First-principles data

cubic PtAl2 (Fm-3m, #225), tantalum diffusion by exchange with a vacancy, on Al's site, paired with a vacancy of Al
functional: optB86b-vdW on r2SCAN geometries
remark: not checked against measurements; activation energies built on it missed their lab check
migration barrier in all three dimensions: 1.33 eV
peak energy of the highest impurity–vacancy exchange step, measured from the most strongly bound impurity–vacancy pair: 1.33 eV

NiAl (Pm-3m), Hf migration by the vacancy mechanism, starting from Hf on Ni's site and a vacancy of Ni, whose lowest pair has Hf moved to Al's site
functional: PBEsol on r2SCAN geometries
remark: not checked against measurements; an upper bound; activation energies built on it missed their lab check
migration barrier in all three dimensions: 2.61 eV
peak energy of the highest impurity–vacancy exchange step, measured from the most strongly bound impurity–vacancy pair: 1.11 eV

W vacancy on Si-terminated C11b WSi2(101), ideal cut, lowest-energy termination
functional: DFT-PBEsol
remark: the same calculation in r2SCAN missed its lab check on pure metals' adatoms; a lower path may exist; a lower form of the defect may exist; may depend on the cell's size; may not be converged with the cell's size; uses lower magnetic states in which it wasn't relaxed; this ideal face wouldn't be stable in equilibrium
energy barrier to migration parallel to [010]: 2.84 eV
Ea of diffusion ∥ [010], formation energy included, stoichiometric crystal at 300 °C: 4.13 eV
E‡ for migration parallel to [010], relative to the unreconstructed defect configuration: 2.84 eV
migration barrier across [010]: 3.98 eV
Ea of diffusion ⊥ [010], formation energy included, stoichiometric crystal at 300 °C: 5.27 eV
ETS − E(unreconstructed defect) for migration across [010]: 3.98 eV

diffusion of the interstitial B in bulk MnP-type NiSi
functional: DFT-PBEsol
remark: not checked against measurements
migration barrier Em: 1.00 eV

orthorhombic Ni2Si (Pnma, #62), calcium diffusion by exchange with a vacancy, on Ni's site, paired with a vacancy of Ni, axes b < a < c
functional: DFT-r2SCAN
remark: not checked against measurements; an upper bound; activation energies built on it missed their lab check
migration barrier Em (∥ [100]): 1.74 eV
upper bound on the barrier to 3D long-range migration, Em: 1.89 eV

hexagonal V2AlC (P63/mmc, #194), tantalum diffusion by exchange with a vacancy, on Al's site, paired with a vacancy of Al
functional: RPBE on r2SCAN geometries
remark: not checked against measurements; activation energies built on it missed their lab check
in-plane migration barrier, (001) plane: 1.18 eV
peak energy of the highest impurity–vacancy exchange step, measured from the most strongly bound impurity–vacancy pair: 1.18 eV

trigonal Ni2Al3 (P-3m1, #164), tungsten diffusion by exchange with a vacancy, on Al's site, paired with a vacancy of Al
functional: optB86b-vdW on r2SCAN geometries
remark: not checked against measurements; activation energies built on it missed their lab check
in-plane migration barrier, (001) plane: 0.96 eV
upper bound on the barrier to 3D long-range migration, Em: 1.29 eV
peak energy of the highest impurity–vacancy exchange step, measured from the most strongly bound impurity–vacancy pair: 0.96 eV

diffusion of the pair of substitutional As and a vacancy on Si sites along the (011) twin boundary in C54 TiSi2, with a the shortest axis and c the longest
functional: DFT-PBEsol
remark: not checked against measurements
[100] migration barrier: 1.35 eV
[01-1] migration barrier: 1.27 eV
excess migration barrier over bulk for the easiest direction: 0.49 eV
migration barrier in the easiest direction minus the bulk's, plus the segregation energy: -0.12 eV

cubic RuTi (Pm-3m, #221), gold diffusion by exchange with a vacancy, on Ru's site, paired with a vacancy of Ru
functional: DFT-r2SCAN
remark: not checked against measurements; an upper bound; activation energies built on it missed their lab check
migration barrier in all three dimensions: 4.18 eV
peak energy of the highest impurity–vacancy exchange step, measured from the most strongly bound impurity–vacancy pair: 4.07 eV

IrSi (Pnma), Ir migration by the vacancy mechanism, self-diffusion, axes b < a < c
functional: RPBE on r2SCAN geometries
remark: not checked against measurements; an upper bound; activation energies built on it missed their lab check
migration barrier in all three dimensions: 2.65 eV

alpha-quartz GeO2, interstitial iron diffusion, path: the lowest for long-range travel along one line, charge +2
functional: DFT-PBEsol
remark: not checked against measurements
diffusion barrier: 0.20 eV

diffusion of the pair of substitutional W and a vacancy on Si sites along the Σ5 (310)[001] symmetric tilt grain boundary in fluorite NiSi2
functional: DFT-PBEsol
remark: not checked against measurements; the defect's lowest form includes an antisite, and might come apart; a lower path may exist
[001] migration barrier: 2.26 eV
[1-30] migration barrier: 2.64 eV
excess migration barrier over bulk for the easiest direction: -0.03 eV
migration barrier in the easiest direction minus the bulk's, plus the segregation energy: -0.76 eV